Computed values

Formula, Space group, Case, Theory, Remark, Result
Nb₃Al, #223, "freestanding 0.45-nm-diameter nanowire oriented along the [111] direction, 8 atoms per repeat, as Al2Nb6", PBEsol on rescaled r2SCAN geometries, partly reconstructed from the ideal cut; functionals differ widely on its moments, DOS at E_F 0.548 states/(eV atom)
zinc-blende AlAs, F-43m, "O on As's site next to a vacancy of Al, charge -2, C3v symmetry", HSE06 at r2SCAN's lattice, -, average distance between the defect O and its 3 neighbouring Al atoms in a supercell of 64 lattice sites sampled at a single k-point 1.927 Å
clean Pt(111) single-crystal surface, -, "ordered monolayer of the carboxylic acid C19H38O2 (R-COOH → RCOO* + ½ H2, R = octadecyl)", optB88-vdW on rev-vdW-DF2 geometries, this kind of calculation missed its lab check, "surface density that minimises the energy per adsorbed molecule (3.75, 4.28 and 5 compared) 4.28 molecules/nm²"
amorphous Ga-Zn-O with Ga:Zn = 2:1, -, "O atom (bonded to 1 Ga and 2 Zn; 3.10 Å from the defect) at an O vacancy (charge +2; the missing O was bonded to 3 Ga; nearest metals Ga at 2.0 Å, Ga at 2.5 Å, Ga at 3.1 Å, Ga at 3.5 Å and Ga at 3.5 Å)", r2SCAN, such values missed their lab check; a learned potential made the glass, oxygen-17 quadrupolar coupling C_Q -4.32 MHz; asymmetry parameter η of the electric field gradient tensor 0.79